Simulation summary

Within HSE06's gap, shifted by Allen-Heine-Cardona theory (r2SCAN) and a learned potential's expansion (of a structure that only it relaxed), chalcopyrite ZnSnP2 (I-42d) is found to have an Eg (300 K, r2SCAN phonons) of 1.58 eV. Within HSE06's gap, shifted by Allen-Heine-Cardona theory (r2SCAN) and a learned potential's expansion (of a structure that only it relaxed), CdZn3S4 (I-42m) is found to have an Eg (300 K, r2SCAN phonons) of 2.74 eV.